ordered Mg₀.₅Cd₀.₅Te (P-4m2, No. 115), +1.2% (001) biaxial strain by SG4 → volume 34 Å³ per atom
Pt2CuAl (I4/mmm) by DFT-LDA → volume 13 Å³ per atom